DFT results

trigonal HfPd3Al2 [P-3m1], (10-10)-oriented surface, t_film = 7.7 Å | DFT (r2SCAN) | work function: 3.66 eV
tetragonal BaLa2Zn3 [P4/mmm], (1 1 0)-oriented surface, t_film = 5.3 Å | r²SCAN+SOC | work function: 2.76 eV